{"formula": "Al7As3Sb4", "sg": "R3m, #160", "xc": "SevenNet-l3i5 (machine-learned potential)", "lowest optical phonon at the zone centre (negative if imaginary) [cm⁻¹]": 27.78}
{"formula": "FeNi9Pd2", "sg": "P4/mmm", "xc": "EAM (force field)", "lowest optical phonon at the zone centre (negative if imaginary) [cm⁻¹]": 93.98}
{"formula": "Fe2Co2Ni", "sg": "R3m, #160", "xc": "SevenNet-l3i5 (machine-learned potential)", "lowest optical phonon at the zone centre (negative if imaginary) [cm⁻¹]": 68.89}
{"formula": "Ta4CoRh", "sg": "F-43m, #216", "xc": "PBEsol", "remark": "not the ground state; doubtful", "lowest optical phonon at the zone centre (negative if imaginary) [cm⁻¹]": -40.42}
{"formula": "MgAuSb", "sg": "P63/mmc, #194", "xc": "PET-OMat-S (machine-learned potential)", "lowest optical phonon at the zone centre (negative if imaginary) [cm⁻¹]": -83.99}
{"formula": "Cu6Si2O7", "sg": "C2/m, #12", "xc": "MACE-MPA-0 (machine-learned potential)", "lowest optical phonon at the zone centre (negative if imaginary) [cm⁻¹]": -41.28}
{"formula": "ordered SnTe0.25S1.75", "sg": "P3m1, #156", "case": "+3% biaxial strain in the (0001) plane", "xc": "MACE-MPA-0+D3(BJ) (machine-learned potential)", "lowest optical phonon at the zone centre (negative if imaginary) [cm⁻¹]": 65.85}
{"formula": "Al8AsPS4", "sg": "Amm2, #38", "xc": "MACE-MPA-0 (machine-learned potential)", "lowest optical phonon at the zone centre (negative if imaginary) [cm⁻¹]": -48.44}
{"formula": "Ga6Te2Se3S", "sg": "P3m1, #156", "xc": "SevenNet-0+D3(BJ) (machine-learned potential)", "lowest optical phonon at the zone centre (negative if imaginary) [cm⁻¹]": 14.93}
{"formula": "Al4ZrNbO10", "sg": "Amm2", "xc": "SevenNet-l3i5 (machine-learned potential)", "lowest optical phonon at the zone centre (negative if imaginary) [cm⁻¹]": -96.32}
{"formula": "Cu2AlInO4", "sg": "R-3m, #166", "xc": "r2SCAN+D3(BJ)-ATM", "lowest optical phonon at the zone centre (negative if imaginary) [cm⁻¹]": 28.40, "mean electronic relative permittivity": 5.098, "long-wavelength refractive index (mean over directions)": 2.258}
{"formula": "Nb4W3Mo2", "sg": "P-3m1", "xc": "HSE06", "lowest optical phonon at the zone centre (negative if imaginary) [cm⁻¹]": 112.9}
{"formula": "Sc2PtCoGa4", "sg": "Amm2, #38", "xc": "MACE-MPA-0 (machine-learned potential)", "lowest optical phonon at the zone centre (negative if imaginary) [cm⁻¹]": 85.82}
{"formula": "Ti2V3Rh", "sg": "R-3m, #166", "xc": "PBEsol", "lowest optical phonon at the zone centre (negative if imaginary) [cm⁻¹]": 166.8}
{"formula": "ZrFeSi", "sg": "P4/nmm, #129", "xc": "HSE06", "lowest optical phonon at the zone centre (negative if imaginary) [cm⁻¹]": 131.8}
{"formula": "Hf5C4O", "sg": "Immm, #71", "xc": "SevenNet-0 (machine-learned potential)", "lowest optical phonon at the zone centre (negative if imaginary) [cm⁻¹]": -27.38}
{"formula": "ScPt5As", "sg": "P4/mmm, #123", "xc": "PBEsol", "lowest optical phonon at the zone centre (negative if imaginary) [cm⁻¹]": 83.99}
{"formula": "SnHgS2", "sg": "P3m1", "xc": "PBEsol", "lowest optical phonon at the zone centre (negative if imaginary) [cm⁻¹]": 19.15}
{"formula": "LaCuCdAs2", "sg": "P3m1, #156", "xc": "vdW-DF2", "lowest optical phonon at the zone centre (negative if imaginary) [cm⁻¹]": 50.34}
{"formula": "Ta5Cr4Ni", "sg": "P4/mmm, #123", "xc": "PBEsol", "lowest optical phonon at the zone centre (negative if imaginary) [cm⁻¹]": 35.25}
{"formula": "Pd2CuSn", "sg": "P4/mmm, #123", "xc": "HSE06", "lowest optical phonon at the zone centre (negative if imaginary) [cm⁻¹]": 101.3}
{"formula": "C18H12N6NiS4", "sg": "P-1, #2", "case": "at 1 GPa", "xc": "r2SCAN+D3(BJ)", "lowest optical phonon at the zone centre (negative if imaginary) [cm⁻¹]": 52.11}
{"formula": "ordered Ga0.5Al0.5As", "sg": "P3m1, #156", "case": "on the lattice of GaAlP2", "xc": "PBEsol", "lowest optical phonon at the zone centre (negative if imaginary) [cm⁻¹]": 35.57}
{"formula": "Mg6NAsBi2", "sg": "Fm-3m", "xc": "MACE-MPA-0 (machine-learned potential)", "lowest optical phonon at the zone centre (negative if imaginary) [cm⁻¹]": -74.54}
{"formula": "ScIn3C3", "sg": "P63/mmc, #194", "xc": "PET-OMat-S (machine-learned potential)", "lowest optical phonon at the zone centre (negative if imaginary) [cm⁻¹]": 44.23}
{"formula": "Sn2BO3Br", "sg": "P321", "xc": "PBEsol", "lowest optical phonon at the zone centre (negative if imaginary) [cm⁻¹]": 67.36, "mean electronic relative permittivity": 5.179, "long-wavelength refractive index (mean over directions)": 2.276}
{"formula": "KYZnCl6", "sg": "P312, #149", "xc": "PET-OMat-S (machine-learned potential)", "lowest optical phonon at the zone centre (negative if imaginary) [cm⁻¹]": 50.62}
{"formula": "Ba3InO", "sg": "Pm-3m, #221", "xc": "PBEsol", "lowest optical phonon at the zone centre (negative if imaginary) [cm⁻¹]": 35.65}
{"formula": "C8H28F6N2O4V2", "sg": "P-1, #2", "case": "at 0.5 GPa", "xc": "rVV10", "lowest optical phonon at the zone centre (negative if imaginary) [cm⁻¹]": 45.74}
{"formula": "MgAu2SnSe4", "sg": "I-4, #82", "xc": "PET-MAD-S 1.6 (machine-learned potential)", "lowest optical phonon at the zone centre (negative if imaginary) [cm⁻¹]": -36.61}
{"formula": "In3B2Sb5", "sg": "C2/m, #12", "xc": "PET-MAD-S 1.6 (machine-learned potential)", "lowest optical phonon at the zone centre (negative if imaginary) [cm⁻¹]": -47.90}
{"formula": "Ge3SeTe2", "sg": "P3m1, #156", "xc": "vdW-DF-C09", "lowest optical phonon at the zone centre (negative if imaginary) [cm⁻¹]": 67.61}